First-principles data

At the r2SCAN+rVV10 level, a free-standing (100) film of 8 cation layers cut from tetragonal (P42/nmc) Hf0.5Zr0.5O2 (indexed on a 3.6 × 3.6 × 5.2 Å cell, Hf and Zr in alternate planes, with 1 H2O taken up on each face per 37 Å² cell) (remark: this method missed its lab check; it may have no barrier to the lower form; rough, as the bare film leaves this phase; only metastable) shows an adsorption energy per H₂O relative to the bare film (negative if favorable) of -1.627 eV.